Simulation summary

HISS gives the (010) surface of NbMo4 (Fmmm) (4.5 Å film) (remark: doubtful: it includes the strain energy of another functional's geometry) a specific surface energy of 3.16 J/m^2.
SevenNet-0+D3(BJ) (machine-learned potential) gives the (001) facet of SnGeO₄ (C2/m) (d_slab = 7.4 Å) a specific surface energy of 0.60 J/m^2.